DFT results

Within ωB97M-V/SMD//B3LYP-D4 with no outer waters, [Ti(OH)2(H2O)4]⁺(aq) (octahedrally coordinated, doublet spin state) is found to have a WBO(Ti–OH) of 0.80, a lowest Ti–OH2 Wiberg bond index of 0.26 and a Ti–H₂O Wiberg bond order (highest value) of 0.32.